Computed values

| compound | symmetry | theory | remark | result |
|---|---|---|---|---|
| InSb(110) [F4̄3m]/NiF₂(110) [P4₂/mnm] heterojunction | - | r²SCAN+rVV10 with HSE06 band edges | - | band offset VBM(film) − VBM(substrate) 3.52 eV; band offset CBM(film) − CBM(substrate) -2.38 eV |
| Si₃N₄(112̄0) [P6₃/m]/HgCdO₂(010) [C2/m] junction | - | r²SCAN+rVV10 | - | work of interfacial separation 2.93 J m-2; shortest interfacial contact distance 1.59 angstrom; interfacial dipole energy 1.92 eV |
| In(101) contact to 1L-TiS₃ | - | r²SCAN+rVV10 | - | unrelaxed work of separation W_sep 0.507 J m-2; monolayer–substrate separation 3.12 angstrom; WF of the contact 3.92 eV; ΔE_vac on adding the sheet 1.01 eV |
| F-43m BP(110) on P213 RuSi(110) | - | r²SCAN+rVV10 with HSE06 band edges | - | band offset VBM(film) − VBM(substrate) -0.995 eV; band offset CBM(film) − CBM(substrate) 0.259 eV |
| ZrTl₂O₃ | P2₁/m, no. 11 | DFT-r2SCAN | the crystal is unstable | energy liberated by reaction with solid Al 5.86 eV per Al atom |
| PrNbO₄(221̄) [C2/c]/Sr₂NBr(0001) [R3̄m] junction | - | r²SCAN+rVV10 | - | work of interfacial separation 0.765 J m-2; shortest interfacial contact distance 2.57 angstrom; interfacial dipole energy -0.179 eV |
| Ni(100) [Fm3̄m] contact on MoO₃(100) [Pnma] | - | r²SCAN+rVV10 with HSE06 band edges | this method failed a lab check: a barrier's change between two metals on one substrate | Ec − EF at the interface 0.233 eV; EF − Ev at the interface 2.97 eV |
| Sc3ReO | C2/m | DFT-r2SCAN | the crystal is unstable | energy released on reaction with solid magnesium 0.32 eV per Mg atom |